Computed values

crystal & symmetry & system & functional & remark & result \\
\hline
Al2O3 (amorphous, surface OH: 7.2 nm⁻²) & - & band of the antisymmetric Al-O stretch of O bonded to three Al and Hf (mixed with the motion of the slab's own bonds; one mode per cell) at the reacting site after the step O-H* + HfCl4 → O-HfCl3* + HCl, cell area 1.1 nm² & r2SCAN+rVV10 & such values missed their lab check in r2SCAN+rVV10; one small patch, and a learned potential made the glass; other bonds also changed, which the equation doesn't show; the product may have lower forms & harmonic wavenumber 762 cm-1; harmonic wavenumber with D in place of H 767 cm-1 \\
SiO2 (amorphous, surface OH: 4.1 nm⁻²) & - & band of the Si-O stretch of OH bonded to Si (the lower in wavenumber of 2 such; one mode per cell) at the reacting site before the step O-H* + O-Ru(EtCp)* → (O)2Ru* + EtCpH (earlier: Ru(EtCp)(dmpd) binds at O-H and loses dmpd as Hdmpd; dmpd = 2,4-dimethylpentadienyl), cell area 1.5 nm² & rev-vdW-DF2 & such values missed their lab check in r2SCAN+rVV10; one small patch, and a learned potential made the glass & harmonic wavenumber 876 cm-1 \\
3C-SiC & - & B_Si–C_Si pair, 3C polytype, charge 0, Cs symmetry, local vibrational mode: the 2nd highest of 6, mostly of atoms other than the defect's C and B, in a phonon gap & r2SCAN & its lab check passed, but had no case like this & harmonic wavenumber 706 cm-1; harmonic wavenumber (¹⁰B in place of ¹¹B at the defect's B) 708 cm-1; harmonic wavenumber (¹³C in place of ¹²C at a C 1.65 Å from the defect's B) 692 cm-1 \\
β-Si3N4(0001) with 6.0 OH and 6.0 NH per nm² & - & band of the bend of OH bonded to Si (mixed with the antisymmetric Si-N stretch of NH bonded to two Si; Si-O stretch of OH bonded to Si; 9 modes per cell), 1.5 nm² cell & rev-vdW-DF2 & such values missed their lab check in r2SCAN+rVV10 & harmonic wavenumber (intensity-weighted mean) 992 cm-1 \\
HfO2 (amorphous, surface OH: 6.7 nm⁻²) & - & band of the Hf-O stretch of OH bonded to Hf (2 modes per cell), cell area 1.2 nm² & rev-vdW-DF2 & such values missed their lab check in r2SCAN+rVV10; one small patch, and a learned potential made the glass & harmonic wavenumber (intensity-weighted mean) 544 cm-1 \\
Ru(0001), with a quarter layer of O in hcp hollows (2×2) & - & gain peak (mostly the C-C stretch of CH bonded to two C and Pt; the 2nd highest in wavenumber of 3 such) in the infrared difference spectrum (after less before, reacting groups only, field normal to the surface, 20 cm-1 line width) of the step Pt(MeCp)Me3 → Pt(MeCp)Me2* + Me*, 1.0 nm² cell & r2SCAN+rVV10 & such values missed their lab check in r2SCAN+rVV10; the product may have lower forms & harmonic wavenumber 1360 cm-1 \\
AlN(10-10) passivated with one NH2 group on every outermost Al and one H atom on every outermost N & - & band of the symmetric N-H stretch of NH2 bonded to Al and Hf (one mode per cell) at the reacting site before the step N-H* + N-Hf(NH2)3* → (N)2Hf(NH2)2* + NH3 (earlier: HfCl4 binds at N-H and loses Cl as HCl, then NH3 replaces the grafted group's Cl with NH2, releasing HCl (three times)), cell area 0.9 nm² & r2SCAN+rVV10 & - & harmonic wavenumber 3423 cm-1; anharmonic wavenumber (Morse estimate) 3264 cm-1; harmonic wavenumber with D in place of H 2477 cm-1 \\
zincblende GaAs & - & Si_Ga–Zn_Ga pair, charge 0, Cs symmetry, local vibrational mode: the highest of 3 & PBEsol at r2SCAN's lattice & - & harmonic wavenumber (64-site cell, one k-point) 381 cm-1 \\
zircon-type ZrSiO4 & - & La_Zr–P_Si pair, charge 0, C2v symmetry, local vibrational mode: the only one & PBEsol at r2SCAN's lattice & its lab check passed, but had no case like this; may lie within the host's longitudinal optical band & harmonic wavenumber 1105 cm-1 \\
otherwise hydrogen-terminated Ge(110) surface & - & band of the bend of GeH bonded to three Ge (4 modes per cell) beside the reacting site before the step BH3(g) → BH2* + H* (at two bonded surface atoms (bare Ge and bare Ge)), cell area 1.4 nm² & r2SCAN+rVV10 & - & harmonic wavenumber (intensity-weighted mean) 578 cm-1; harmonic wavenumber with D in place of H 413 cm-1 \\
wurtzite ZnO & #186 & N_O–Li_i pair, charge 0, Cs symmetry, local vibrational mode: the 6th highest of 6, mostly of atoms other than the defect's N and Li, in a phonon gap & r2SCAN & its lab check passed, but had no case like this & harmonic wavenumber 354 cm-1; harmonic wavenumber (¹⁸O in place of ¹⁶O at an O 1.91 Å from the defect's Li) 340 cm-1 \\
bare Ir(111) & - & band of the umbrella of CH3 bonded to Ir (one mode per cell) at the reacting site after the step GaMe3 → GaMe2* + Me*, 1.0 nm² cell & PBEsol & such values missed their lab check in r2SCAN+rVV10; the product may have lower forms & harmonic wavenumber 1145 cm-1 \\
monoclinic Ga2O3 & - & Zr_Ga–H_i pair, charge 0, at a 6-fold site of Ga, Cs symmetry, local vibrational mode: the 3rd highest of 3 & r2SCAN & - & harmonic wavenumber 1160 cm-1; harmonic wavenumber (80-site cell, one k-point) 1159 cm-1; harmonic wavenumber (D in place of the defect's H) 847 cm-1 \\
InGaZnO4 (amorphous, surface OH: 6.9 nm⁻²) & - & band of the O-H stretch of OH bonded to Ga (one mode per cell) at the reacting site before the step O-H* + SiMe3(NMe2) → O-SiMe3* + HNMe2, cell area 1.2 nm² & rev-vdW-DF2 & such values missed their lab check in r2SCAN+rVV10; one small patch, and a learned potential made the glass & harmonic wavenumber 3670 cm-1 \\
clean Si0.5Ge0.5(001) (2 × 1) & - & band of the wag of SiH2 bonded to C and Si (mixed with the Si-C stretch of CH3 bonded to Si; rock of CH3 bonded to Si; one mode per cell) at the reacting site after the step SiH3CH3(g) → SiH2CH3* + H* (at the two atoms of one dimer (bare Si and bare Si)), cell area 2.5 nm² & PBEsol & the product may have lower forms & harmonic wavenumber 637 cm-1 \\
H/Si(001)-(2×1) (fully covered apart from the reacting sites) & - & band of the symmetric Si-H stretch of SiH3 bonded to Si (one mode per cell) at the reacting site after the step SiH3CH3(g) → SiH3* + CH3* (at the two atoms of one dimer (bare Si and bare Si)), cell area 2.4 nm² & PBEsol & the product may have lower forms & harmonic wavenumber 2125 cm-1 \\
zinc-blende InP & F-43m & O on P's site next to O on P's site, charge 0, C2v symmetry, local vibrational mode: the 2nd highest of 5, shared by the defect's O and O & RPBE at r2SCAN's lattice & - & harmonic wavenumber (64-site cell, one k-point) 372 cm-1 \\
bare Cu(100) & - & band of the rock of CH3 bonded to N (the 2nd highest in wavenumber of 4 such; one mode per cell) at the reacting site after the step SiMe3(NMe2) → SiMe3* + NMe2*, 1.0 nm² cell & PBEsol & such values missed their lab check in r2SCAN+rVV10; the product may have lower forms & harmonic wavenumber 1088 cm-1 \\
CaF2 & #225 & H_i–H_i pair, charge 0, D3d symmetry, local vibrational mode: the 2nd highest of 3, mainly a rattling of the whole H2 molecule, 2-fold degenerate & HSE06 at r2SCAN's lattice & - & harmonic wavenumber 723 cm-1 \\
bixbyite In2O3 & Ia-3 & C on O's site next to Ti on In's site, charge +1, C1 symmetry, local vibrational mode: the highest of 2 & RPBE at r2SCAN's lattice & its lab check passed, but had no case like this & harmonic wavenumber 827 cm-1 \\
bare hexagonal-structure La2O3(0001) slab & - & gain peak (mostly the C-H stretch of CH3 bonded to N; the lower in wavenumber of 2 such) in the infrared difference spectrum (after less before, reacting groups only, field normal to the surface, 20 cm-1 line width) of the step SiMe3(NMe2) → SiMe3* + NMe2*, cell area 1.2 nm² & r2SCAN+rVV10 & such values missed their lab check in r2SCAN+rVV10; the product may have lower forms & harmonic wavenumber 2705 cm-1 \\
bare W(110) surface & - & band of the bend of CH bonded to two C and W (mixed with the bend of CH bonded to two C and three W; C-C stretch of CH bonded to two C and W; the higher in wavenumber of 2 such; one mode per cell) at the reacting site after the step RuCp2 → Ru(C5H5)* + C5H5*, cell area 1.1 nm² & PBEsol & such values missed their lab check in r2SCAN+rVV10; the product may have lower forms & harmonic wavenumber 971 cm-1 \\
CuAu-type InGaAs2 & - & Si_Ga–Zn_Ga pair, In and Ga in alternate (001) planes (the real alloy is mostly random), charge 0, Cs symmetry, local vibrational mode: the highest of 3 & PBEsol at r2SCAN's lattice & - & harmonic wavenumber (64-site cell, one k-point) 364 cm-1 \\